Q: What does DFT (LDA) give for YTe2 (yttrium telluride) [C2/m]?
A: The near-Fermi-level density of states (DOS, window half-width ≈ 0.4 eV) is 0.420 states/eV per atom.